Calculated properties

1. reaction Sc(N(CH3)2)* → Sc(CH3NCH2)* + H* on Al/Sc-terminated Al3Sc(111): optB88-vdW//rev-vdW-DF2 (remark: the same calculation in rev-vdW-DF2 missed its lab check) activation energy from the adsorbed reactant 0.91 eV
2. hafnium tetrachloride (HfCl4) (No. 13): rev-vdW-DF2 (remark: has imaginary modes) maximum phonon frequency without LO-TO splitting 381 1/cm, zero-point vibrational energy (ZPVE) 0.031 eV per atom, vibrational entropy S_vib(298 K), per mol f.u. 187.1 J/(mol K)
3. the gas-phase dissociation InMeF2 → InF2 + CH3: ωB97M-V//ωB97X-D3(BJ) (remark: not checked against measurements) bond cleavage energy at 0 K 2.75 eV
4. the reaction CCHCHCHC(C)CHC* → CCHC(C)CHCCHC* + H* on Ru(10-11): RPBE//rev-vdW-DF2 (remark: not checked against measurements) reaction energy at infinite separation of the adsorbed species -0.38 eV
5. amorphous InGaZnO4 of low density (5.24 g/cm³), O atom (neighbours Ga at 1.80 Å (which has 3 O), Zn at 1.97 Å (4 O), Zn at 2.00 Å (4 O); 2.63 Å from the defect) at an O vacancy (charge +1; the missing O was bonded to 2 Ga and 1 Zn; nearest metals Ga at 1.8 Å, Ga at 1.8 Å, Zn at 2.2 Å, Ga at 3.2 Å and In at 3.4 Å): r2SCAN (remark: not checked against measurements; a learned potential made the glass; this form is never the stable one in HSE06) A_iso(¹⁷O) -48.5 MHz, ¹⁷O hyperfine coupling Axx (smallest-magnitude principal value) -36.9 MHz, intermediate-magnitude ¹⁷O A-tensor principal component -37.3 MHz, ¹⁷O HFC tensor principal value of greatest magnitude -71.1 MHz
6. hydroxylated α-Al2O3(0001) surface with 15.3 bridging OH groups per nm², ordered monolayer of the silanetriol C12H25F3O3Si (O-H* + R-Si(OH)3 → O-Si(OH)2R* + H2O, R = 12,12,12-trifluorododecyl), surface density 3.41 molecules per nm², 2 in each cell: rev-vdW-DF2 (remark: this kind of calculation missed its lab check; the silanes aren't cross-linked) film thickness from the topmost atom of the uncoated substrate to the topmost atom of the monolayer, ignoring hydrogen 12.7 Å
7. a random zinc-blende Ga0.25Al0.75P alloy: r2SCAN average net atomic charge of Al from Bader analysis 2.21 e, average net atomic charge of Ga from Bader analysis 0.93 e, average net atomic charge of P from Bader analysis -1.89 e
8. diamond (carbon), divacancy (VC–VC), charge 0, spin 1, about C2 symmetry, nucleus: C with 4 C at 1.54 to 1.55 Å, 4.44 Å from the atom with the most spin, mean of 2 alike: r²SCAN on HSE06 geometries (remark: the ground state is unsure; may be spin-contaminated) N↑ − N↓ in the atom's Voronoi cell 0.031 electrons
9. a free-standing (111) film of 3 cation layers cut from polar orthorhombic (Pca21) HfO2, polar axis c, with 1 × (OH⁻ added on the positive face and H⁺ added on the negative face) per 45 Å² cell: r²SCAN on r²SCAN+rVV10 geometries (remark: not checked against measurements) surface energy σ (mean of both faces, relative to the crystal and free H2O at 0 K) 1.07 J m-2, energy with respect to the bulk monoclinic (P21/c) phase and isolated H2O at 0 K 559.5 meV per cation, parent-crystal ΔE vs. bulk monoclinic (P21/c) 61.7 meV per cation, formation energy per pair of surface charges from the clean film and H2O (negative when energetically favoured) -2.029 eV
10. O at the asymmetric 60° grain boundary (-9 3 4)/(-5 -1 20) in C11b MoSi2, lowest-energy solute arrangement identified, 3.32 per nm²: PBEsol + Landauer transport (remark: the same calculation in r2SCAN missed its lab check on pure metals' clean boundaries; the solute changed the boundary's structure; a lower structure may exist; sensitive to the cell, as the crystal has few channels) solute-induced increase in specific grain boundary resistance 5.6 fΩ m², Sharvin-corrected specific resistance 24.0 fΩ m², mean reflection coefficient for electrons arriving from the (-9 3 4) grain 75.1 %, mean reflection coefficient for electrons arriving from the (-5 -1 20) grain 79.5 %, Landauer conductance divided by cross-sectional area 0.03216 ×10¹⁵ S/m²
11. interstitial C near the interface of SiO2 on the polar faces of 4H-SiC, 0.9 Å into the amorphous SiO2 from interface 2, the C face, (000-1), of 4H-SiC against SiO2, bonded to 2 O + 1 Si at charge +1, bonded to 2 O + 2 Si at charge -2, Fermi level at the VBM of 4H-SiC, against graphite: r2SCAN (remark: one site in one model; includes a wider rearrangement of the stack; the defect moves or rebonds away from this site; its depth differs with its charge; not checked against measurements) formation energy of the -1 charge state 5.16 eV
12. CHCCH(ads) → CHCC(ads) + H(ads) on ε-TaN(10-11) (N termination): r²SCAN+rVV10//rev-vdW-DF2 (remark: the same calculation in rev-vdW-DF2 missed its lab check) activation energy from the adsorbed reactant 0.87 eV
13. gas-phase dissociative ionization e⁻ + GeCl4(NHMe2) → GeCl4 + HNMe2⁺ + 2 e⁻: r²SCAN-D4//ωB97X-D3(BJ) (remark: not checked against measurements) thermochemical threshold at 0 K 8.29 eV
14. second transition state in the aqueous cleavage of the Si-O bond of Si(OH)2F-OSi(OH)3 (a cluster model of SiO2) by NH2OH (by its O), 3 further explicit waters, etchant at 1 mol/L, associative path; at this point: 3 H transfers: ωB97M-V/SMD//B3LYP-D4 Si–O(leaving group) Wiberg bond index 0.41, IAO charge on the central Si atom 1.91 e, q_IAO(leaving O) -0.91 e
15. a-InGaZnO (In:Ga:Zn = 3:1:2), O atom (bonded to 2 In, 1 Ga and 1 Zn; 2.71 Å from the defect) at an O vacancy (charge +2; the missing O was bonded to 2 In and 1 Ga; nearest metals In at 2.2 Å, In at 2.5 Å, Ga at 3.0 Å, Ga at 3.1 Å and In at 3.3 Å): r2SCAN (remark: not checked against measurements; a learned potential made the glass; includes a lasting rearrangement of the glass; without the cell's charged background, about 0.2 eV higher per unit of positive charge; with the core hole its sign may differ) ΔEB(O 1s, initial state) with respect to the pristine-film O average 0.44 eV, defect-induced initial-state shift in the O 1s binding energy of the same atom 0.48 eV
16. a-InGaZnO (In:Ga:Zn = 1:3:6), O atom (bonded to 2 Ga and 1 Zn; 2.89 Å from the defect) at an O vacancy holding one H (charge +1; as H on metal; the missing O was bonded to 2 Ga and 1 Zn; nearest metals Ga at 1.8 Å, Zn at 2.3 Å, Ga at 2.3 Å, Zn at 3.1 Å and Ga at 3.1 Å): r2SCAN (remark: such values missed their lab check; a learned potential made the glass) NQCC C_Q for ¹⁷O 5.43 MHz, ηQ 0.35
17. gas-phase reaction CrCl → Cr + Cl: ωB97M-V//PBE0-D3(BJ) bond dissociation enthalpy at 298 K 382.8 kJ mol⁻¹, reaction free energy at 298 K and 1 bar 356 kJ mol⁻¹, reaction free energy at 500 K and 1 bar 338 kJ mol⁻¹, reaction free energy at 700 K and 1 bar 320 kJ mol⁻¹
18. organosilicate glass (SiCOH) with one methyl group to three Si (modelled as Si30C10O55H30), reaction Si-CH3 + NH3 → Si-NH2 + CH4 of one molecule with one Si-CH3 bond, at one 1.83 Å bond picked as typical, with the attacked Si bonded to 3 O and 1 C, and the leaving C to 3 H and 1 Si at angles of 108°, 112° and 113° to the bond: r²SCAN on r²SCAN+rVV10 geometries (remark: the same calculation in r2SCAN+rVV10 missed its lab check on reaction energies; the glass is a bond-switching model) energy change on reaction (starting from the free gas and the empty glass, by-product lost to the gas phase, negative if energetically favoured) -0.69 eV
19. bond-breaking step Rh(CH2CHCH2)3* → Rh(CH2CHCH2)2(CH2CHCH)* + H* on hydrogen-precovered rhodium (111), 12.7 H nm⁻², slab area 1.57 × 10⁻¹⁴ cm² per cell: harmonic transition-state theory on RPBE//rev-vdW-DF2 (remark: any barrier to entering the layer is left out; may be too fast, as any rise to the separated fragments isn't counted) log10(sr) at 300 °C, with sr the reactive sticking coefficient without blocking by the layer -13.5
20. 4H-silicon carbide, sulfur at the carbon position (SC), charge-state-specific ground-state geometry: HSE06 (remark: not checked against measurements) formation energy relative to the unstrained crystal at -1.5% hydrostatic volume strain, charge +1, Fermi energy at the valence band edge 222 meV, formation energy relative to the unstrained crystal at +1.5% hydrostatic volume strain, charge +1, Fermi energy at the valence band edge -218 meV, formation enthalpy change of the defect in charge state +1 with -2% equibiaxial strain in the (001) plane, Fermi energy at the valence-band edge 627 meV, formation enthalpy change of the defect in charge state +1 with +2% equibiaxial strain in the (001) plane, Fermi energy at the valence-band edge -469 meV, strain-induced shift in formation energy for the lowest-energy defect orientation, uniaxial stress along [100], -1% strain, q = +1, EF = E_VBM 164 meV, strain-induced shift in formation energy for the lowest-energy defect orientation, uniaxial stress along [100], +1% strain, q = +1, EF = E_VBM -84 meV
21. cyclo[CCHCHCHCH]* isomerization to CHCHCHCHC* over Si-terminated PtSi(011) (indexed with b < a < c): harmonic transition-state theory on rev-vdW-DF2 (remark: this method missed its lab check on barriers) log10 of the forward rate coefficient in s⁻¹ at 200 °C -8.0, log10 of the forward rate coefficient in s⁻¹ at 300 °C -4.2, log10 of the forward rate coefficient in s⁻¹ at 400 °C -1.5
22. polar orthorhombic (Pca21) ZrO2 with Ga on 6.25% of the cation sites and compensating vacancies on 1.56% of the O sites, (001) film, 0% biaxial strain, one Zr30Ga2O63 SQS: HSE06 on r²SCAN+rVV10 geometries (remark: not checked against measurements) computed Eg (counting any defect levels) 5.14 eV
23. wet-chemical Si-Ge bond oxidation in SiGe (SiH2(GeH3)-GeH3 cluster) by aqueous H2O2 containing NH3, 3 further explicit waters, etchant at 1 mol/L, its parts already together, an alternative to the lowest path found, one-step oxidation: ωB97M-V/C-PCM//B3LYP-D4 (remark: this method missed its lab check; ωB97M-V's barriers for Ge and SiGe are far above those from measured etch rates) Gibbs energy of activation at 25 °C taken as the largest increase from the reactants or any preceding minimum 105.0 kJ mol⁻¹
24. extra hydrogen atom in an interstitial position near the boundary between HfO2/SiO2 and the (001) face of Si0.75Ge0.25 strained to match silicon, 0.4 Å into the Si0.75Ge0.25 from interface 4, the lower (001) face of Si0.75Ge0.25 against SiO2, bonded to 2 Si at charge +1, bonded to 1 Si at charge -1, Fermi level at the VBM of Si0.75Ge0.25, against H2 molecules: HISS (remark: one site in one model; its depth differs with its charge; not checked against measurements) formation energy of the -1 charge state 0.67 eV
25. N_O defect in a-In-Ga-O (In/Ga = 1/5), site: O, original first shell: 3 Ga at 1.91/2.06/2.07 Å + 1 In at 2.33 Å: r2SCAN (remark: a learned potential made the glass; not checked against measurements, and a related check on crystals missed; a single hole may be bound too weakly; one site in one model) effective electron–electron correlation energy U -0.18 eV
26. the gas-phase dissociation SnF2(OH)2 → SnF(OH)2 + F: ωB97M-V//ωB97X-D3(BJ) (remark: not checked against measurements) bond cleavage energy at 0 K 4.70 eV
27. SiCl2 adsorbed on silicon (100)-(2×1) terminated with one H per dimer atom, associative (non-dissociative) adsorption at 0.85 nm⁻²: r²SCAN+rVV10 (remark: at best metastable, as a reacted form is lower in r2SCAN+rVV10) shortest bond from adsorbed Si to substrate Si 2.89 Å, maximum change in Si–Cl bond length upon adsorption 0.022 Å
28. InAs (F-43m) with Si on 6.25% of the In sites (1.1×10²¹ cm⁻³), periodic array of neutral dopants, at the undoped r2SCAN+rVV10 lattice, no spin-orbit coupling: TASK on r²SCAN geometries (remark: not checked against measurements) Fermi energy measured from the bottom of the conduction band for rigid filling of the undoped host bands with as many electrons 1.391 eV, Fermi-level density of states N(EF) for the same number of electrons in rigid host bands 5.5e+21 per eV per cm³
29. the reaction H2* → 2 H* on Ir(111) precovered with 9.7 O per nm², 1.03 nm² cell: harmonic transition-state theory on r²SCAN+rVV10//rev-vdW-DF2 (remark: the same calculation in rev-vdW-DF2 missed its lab check on clean surfaces' barriers; the layer rearranges into a higher form than its reference, and a lower one may exist; the barrier may be too high, as the path starts above the reactants' lowest state; a stray imaginary mode, so a lower structure may lie near; the search may have missed a lower arrangement of the layer; DFT didn't follow the whole path) log10 of the reverse rate constant in s⁻¹ at 300 °C, per site at unit coverages 9.8
30. cluster of 5 iridium atoms on the (101) face of α-cristobalite SiO2 bearing 4.9 silicon-bound CH3 groups per square nanometer, non-reacted adsorption configuration: rev-vdW-DF2 (remark: the same calculation in r2SCAN+rVV10 missed its lab check; rests on an intact structure that is metastable against reacting with the surface; the flat form isn't level) energy of the heaped or upright form less the flat-lying form -0.81 eV
31. polar orthorhombic ZrO2 (space group Pca2₁), (111) film with εxx = εyy = +2% in the film plane, monodomain, index 1 for the long axis, index 3 for the polarization direction relative to fluorite: r2SCAN (remark: not checked against measurements) d33,f along the film normal -1.21 pm/V
32. gaseous AsBr3, name: arsenic tribromide: r²SCAN-D4//ωB97X-D3(BJ) (remark: not checked against measurements) adiabatic ionisation energy 9.59 eV, EA (vertical) 0.76 eV, EA_ad 2.10 eV, vertical electron detachment energy of the anion 3.67 eV